With HSE06+D3, we obtain for F$_{5}$Mo$_{2}$NaO$_{4}$ in C2 a net magnetization of 0.00 Bohr magnetons per atom.

Calculations on Fe3Sn4 in C2/m with DFT-r2SCAN yield a net magnetization of 0.00 Bohr magnetons per atom.

With r2SCAN+rVV10, we obtain for HfS$_{3}$Sn in P2$_{1}$/m a net magnetization of 0.00 Bohr magnetons per atom.

With DFT-HSE06, we obtain for O$_{6}$SnTi$_{2}$ in P$\bar{3}$1m a net magnetization of 0.00 Bohr magnetons per atom.

Calculations on HfNbSbSeSi$_{2}$ in P4/nmm with DFT-r2SCAN yield a net magnetization of 0.00 Bohr magnetons per atom.

With r2SCAN+rVV10, we obtain for BeLiSb in P6$_{3}$mc a net magnetization of 0.00 Bohr magnetons per atom.

With r2SCAN+rVV10, we obtain for Ba$_{3}$GeO in P4$_{2}$/nmc a net magnetization of 0.00 Bohr magnetons per atom.

With DFT-r2SCAN, we obtain for Zr3In2N2 in R-3m a net magnetization of 0.00 Bohr magnetons per atom.

Calculations on AlCuMg$_{3}$Te$_{5}$ in P3m1 with r2SCAN+rVV10 yield a net magnetization of 0.00 Bohr magnetons per atom.

With DFT-r2SCAN, we obtain for Ag$_{2}$Ba$_{6}$Hf$_{3}$Li$_{4}$O$_{24}$Sc$_{6}$Sr$_{6}$Te$_{6}$ in F222 a net magnetization of 0.00 Bohr magnetons per atom.

With DFT-r2SCAN, we obtain for Co$_{7}$GeMg$_{4}$ in P$\bar{3}$m1 (remark: the magnetic order is undecided) a net magnetization of 0.00 Bohr magnetons per atom.

With DFT-r2SCAN, we obtain for Nb2InN in P-3m1 a net magnetization of 0.00 Bohr magnetons per atom.